Compound	Case	Method	Remark	C 1s core-level binding energy (CLBE, from the surface's pre-adsorption vacuum level, aligned to one measured peak) [eV]
dried amorphous SiO$_{2}$ surface with strained, exposed Si and a free OH density of 1.4 nm⁻²	C atom (bonded to 3 H and Si; C-Si 1.86 Å; one of 2 alike) of intact adsorbed SiMe3(OEt), surface concentration Γ = 0.69 nm⁻²	PBEsol ΔSCF on r2SCAN+rVV10 geometries	its lab check passed, but had no case like this; one small patch, and a learned potential made the glass; the surface is metastable, as it has a lower form	290.58